Computed values

At the DFT-r2SCAN level, BaAg<sub>2</sub>In<sub>3</sub> [Cmcm, #63] shows a real dielectric function ε<sub>1</sub>(633 nm) of -4.5 and an optical dielectric constant (imaginary part, 633 nm) of 26. According to DFT-r2SCAN, RhIr2 [I4/mmm] has a C<sub>11</sub> of 659 GPa, a C<sub>12</sub> of 153 GPa, a C<sub>13</sub> of 229 GPa, a C<sub>33</sub> of 565 GPa, a C<sub>44</sub> of 245 GPa and a C<sub>66</sub> of 172 GPa. According to DFT-r2SCAN, Mo<sub>2</sub>CrGa [Ama2, #40] has an elastic shear modulus of 115 GPa, an elastic modulus (E) of 287 GPa, a Poisson's ratio of 0.25, a density of 9.09 g/cc, a bulk modulus of elasticity of 189 GPa and a universal anisotropy index A^U of 0.14. According to r2SCAN+rVV10 shifted to the HSE06 gap, NaYSn2Cl8 [P2/m] has a zero-frequency electronic refractive index of 1.93, an electronic part of the relative permittivity (ε<sub>el</sub>) of 3.74, an index of refraction at 589 nm of 2.00, a birefringence in the long-wavelength limit of 0.016, a 589 nm birefringence of 0.025 and an Abbe number of 18.